r2SCAN run on TlMo(PO4)3 [R-3] finished: shear modulus = 28 GPa, Young's modulus = 71 GPa
r2SCAN run on TiNi5Pt5ZnAl8 [I-4] finished: shear modulus = 47 GPa, Young's modulus = 130 GPa
r2SCAN run on Hf4Zr2Sn3N4 [P3m1] finished: shear modulus = 102 GPa, Young's modulus = 253 GPa
r²SCAN+rVV10 run on Ba2MgTeS2 [Pnma] finished: shear modulus = 23 GPa, Young's modulus = 59 GPa
r2SCAN run on CmC6 [Cmcm] finished: shear modulus = 63 GPa, Young's modulus = 164 GPa
r²SCAN+U+rVV10 run on Co8CrTi4Si16O51 [P1] finished: shear modulus = 23 GPa, Young's modulus = 57 GPa
r2SCAN run on Tm7P3S6 [P-31m] finished: shear modulus = 47 GPa, Young's modulus = 114 GPa
r2SCAN run on Pt3CuAg2 [P-3m1] finished: shear modulus = 62 GPa, Young's modulus = 168 GPa
r²SCAN+U run on Ni3MnO6 [R3] finished: shear modulus = 108 GPa, Young's modulus = 276 GPa
r2SCAN run on BaGa4O7 [P312] finished: shear modulus = 71 GPa, Young's modulus = 184 GPa
PBEsol run on Pb3CuRu4O14 [R-3m] finished: shear modulus = 88 GPa, Young's modulus = 226 GPa
r2SCAN run on LiSrCaZnPN4 [P2_1] finished: shear modulus = 48 GPa, Young's modulus = 120 GPa
r²SCAN+rVV10 run on CsSi3P2 [Cmc2_1] finished: shear modulus = 20 GPa, Young's modulus = 52 GPa
r²SCAN+rVV10 run on Ge7Se12Cl4 [P-4] finished: shear modulus = 10 GPa, Young's modulus = 26 GPa
PBEsol run on RbNaDy2O4 [P63/mmc] finished: shear modulus = 42 GPa, Young's modulus = 108 GPa
r2SCAN run on magnesium hafnate (MgHfO3) [R3c] finished: shear modulus = 98 GPa, Young's modulus = 247 GPa
r²SCAN+U run on MnTi3O8 [P2/m] finished: shear modulus = 122 GPa, Young's modulus = 313 GPa
r²SCAN+rVV10 run on RhZn2Ga [Cmme] finished: shear modulus = 59 GPa, Young's modulus = 157 GPa
r2SCAN run on Ni2CuH3 [I4/mmm] finished: shear modulus = 55 GPa, Young's modulus = 152 GPa
r2SCAN run on Pb2PtSe2 [P1] finished: shear modulus = 11 GPa, Young's modulus = 30 GPa
PBEsol run on Na2Ti9N12 [C2/m] finished: shear modulus = 91 GPa, Young's modulus = 227 GPa
r2SCAN run on bismuth monotelluride (BiTe) [P-3m1] finished: shear modulus = 14 GPa, Young's modulus = 36 GPa
r2SCAN run on KBa3Sr4Ir4Ta4O24 [P-42m] finished: shear modulus = 89 GPa, Young's modulus = 233 GPa
r2SCAN run on BaLaPd6 [P4/mmm] finished: shear modulus = 34 GPa, Young's modulus = 91 GPa